r²SCAN+rVV10 run on adsorbate-free Y₂O₃(111) in the bixbyite structure, F atom (in C5HF6O2; bonded to C; one of 5 alike) of reacted hexafluoroacetylacetone (enol) (split into C5HF6O2 (on Y) and H (on O)), θ = 0.52 nm⁻² (remark: other products may be lower) finished: F–C bond length = 1.33 angstrom, height above the topmost non-hydrogen atom of the adsorbate-free surface = 3.7 angstrom